Simulation summary

Within HSE06 ΔSCF on r2SCAN geometries, the (Ga_{Al}–Mg_{Al}) defect complex in wurtzite AlN (charge -1, atom: Mg with 4 N at 2.01 to 2.05 Å, part of the defect) (remark: such values missed their lab check, which had only other elements; the frozen core may make Mg's shifts 10 to 20% too large) is found to have a Mg 2p binding energy minus that of magnesium substituting for aluminum in charge state -1 of -0.01 eV. Mg on B's site next to Mg on B's site in h-BN [P63/mmc] (at the measured lattice, charge 0, atom: Mg with 4 N at 1.98 to 2.24 Å, part of the defect) was studied in r2SCAN ΔSCF (remark: such values missed their lab check, which had only other elements; the frozen core may make Mg's shifts 10 to 20% too large), where its Mg 2p binding energy minus that of magnesium substituting for boron in charge state -1 equals 2.71 eV, its initial-state Mg 2p binding-energy shift with respect to the Mg_B defect with charge -1 equals 2.68 eV and its final-state component of the Mg 2p CLS (vs. Mg_B with q = -1) equals 0.03 eV. A defect pair of a magnesium dopant on a silicon site and a vanadium dopant on a silicon site in 4H-SiC (4H polytype, charge -1, on the Si site with 4 C at 1.88 to 1.89 Å and the Si site with 4 C at 1.89 to 1.90 Å, atom: Mg with 4 C at 2.07 to 2.14 Å, part of the defect) was studied in PBEsol ΔSCF on r2SCAN geometries (remark: such values missed their lab check, which had only other elements; the frozen core may make Mg's shifts 10 to 20% too large), where its Mg 2p binding energy minus that of magnesium substituting for silicon in charge state -2 equals 0.67 eV. The (Mg_{Sc}–Mg_{Sc}) defect complex in C-type Sc₂O₃ (charge 0, on the Sc site with 6 O at 2.08 to 2.16 Å and the Sc site with 6 O at 2.12 Å, atom: Mg with 6 O at 2.07 to 2.34 Å, part of the defect) was studied in PBEsol ΔSCF on r2SCAN geometries (remark: such values missed their lab check, which had only other elements; the frozen core may make Mg's shifts 10 to 20% too large), where its Mg 2p binding energy minus that of magnesium substituting for scandium in charge state -1 equals 0.30 eV. Within PBEsol ΔSCF on r2SCAN geometries, the (Mg_{Ga}–S_{N}) defect complex in α-GaN (charge 0, atom: Mg with 3 N at 1.99 Å and 1 S at 2.36 Å, part of the defect) (remark: such values missed their lab check, which had only other elements; the frozen core may make Mg's shifts 10 to 20% too large) is found to have a Mg 2p binding energy minus that of magnesium substituting for gallium in charge state -1 of 0.62 eV. The (N_{O}–Sc_{Mg}) defect complex in periclase (MgO) (charge 0, atom: Mg with 1 N at 2.10 Å and 5 O at 2.12 to 2.13 Å, 2.1 Å from the defect) was studied in PBEsol ΔSCF on r2SCAN geometries (remark: such values missed their lab check, which had only other elements; the frozen core may make Mg's shifts 10 to 20% too large), where its Mg 2p core-level shift (CLS) referenced to the ideal bulk crystal equals -0.44 eV. Within HSE06 ΔSCF on r2SCAN geometries, the (Mg_{In}–Mo_{In}) defect complex in cubic In₂O₃ (charge +2, on the In site with 6 O at 2.18 Å and the In site with 6 O at 2.13 to 2.23 Å, atom: Mg with 6 O at 2.03 to 2.51 Å, part of the defect) (remark: such values missed their lab check, which had only other elements; the frozen core may make Mg's shifts 10 to 20% too large) is found to have a Mg 2p binding energy minus that of magnesium substituting for indium in charge state -1 of 1.32 eV. Within HSE06 ΔSCF on r2SCAN geometries, the (Cl_{O}–Mg_{Zr}) defect complex in monoclinic ZrO₂ (charge -1, on the O site with 3 Zr at 2.05 to 2.16 Å, atom: Mg with 5 O at 1.95 to 2.24 Å and 1 Cl at 2.32 Å, part of the defect) (remark: such values missed their lab check, which had only other elements; the frozen core may make Mg's shifts 10 to 20% too large) is found to have a Mg 2p binding energy minus that of magnesium substituting for zirconium in charge state -2 of -0.09 eV. Within HSE06 ΔSCF on r2SCAN geometries, the (Mg_{Hf}–Cuᵢ) defect complex in m-HfO₂ (charge -1, atom: Mg with 6 O at 1.99 to 2.40 Å and 1 Cu at 2.41 Å, part of the defect) (remark: such values missed their lab check, which had only other elements; the frozen core may make Mg's shifts 10 to 20% too large) is found to have a Mg 2p binding energy minus that of magnesium substituting for hafnium in charge state -2 of 0.06 eV. The (Mg_{In}–O_{P}) defect complex in ZB InP (charge 0, atom: Mg with 1 O at 2.09 Å and 3 P at 2.57 Å, part of the defect) was studied in r2SCAN ΔSCF (remark: such values missed their lab check, which had only other elements; one k-point can split like atoms by about 0.3 eV; the frozen core may make Mg's shifts 10 to 20% too large), where its Mg 2p binding energy minus that of magnesium substituting for indium in charge state -1 equals 1.05 eV, its initial-state Mg 2p binding-energy shift with respect to the Mg_In defect with charge -1 equals 0.87 eV and its final-state component of the Mg 2p CLS (vs. Mg_In with q = -1) equals 0.18 eV.